DFT (r2SCAN) gives Co5W (space group P-62m) an average Bader volume of W of 13.8 Å³ and an average Bader volume of Co of 10.8 Å³.
r2SCAN+rVV10 gives BiNd2 (space group I4/mmm) an average Bader volume of Nd of 26.2 Å³ and an average Bader volume of Bi of 42.6 Å³.